First-principles data

DFT (r2SCAN) gives tetragonal YCo2SiSb in I4mm a magnetization M of 0.30 μB/atom. PET-OMat-S (machine-learned potential) predicts that half-Heusler NbIrGe in F-43m (-3% uniaxial strain along [111]) has a strain energy of 11.68 meV per atom and an applied uniaxial stress (σ > 0 for tension) of -6.916 GPa.